Simulation summary

| crystal | symmetry | system | functional | theoretical band gap E_g [eV] |
|---|---|---|---|---|
| ordered Cu2Sn0.5Ge0.5S3 | Cm, #8 | (100) in-plane biaxial strain of +3% | HSE06 hybrid DFT | 0.65 |
| HfSb2 | P4/nmm, #129 | - | vdW-DF-cx | 0.00 |